Calculated properties

According to DFT (r2SCAN), Ir2 Nb5 Ta5 in C2/m has a CIE L* of 82, a CIELAB a* of 1, a CIE 1976 b* coordinate of 3 and a C* value in CIELAB color space of 4.